DFT results

m-ZrO2, pair made of a carbon substitutional on oxygen and a carbon substitutional on oxygen, charge -1, spin 1/2, on the O site with 4 Zr at a mean 2.21 Å and the O site with 3 Zr at a mean 2.09 Å, about C1 symmetry, nucleus: Zr with 5 O at 2.04 to 2.51 Å and 2 C at 2.14 to 2.18 Å, 2.18 Å from the atom with the most spin
functional: HSE06 hybrid DFT
remark: not checked against measurements; this charge is never the stable one
⁹¹Zr nuclear quadrupole coupling constant (NQCC): -60.8 MHz
asymmetry parameter η: 0.36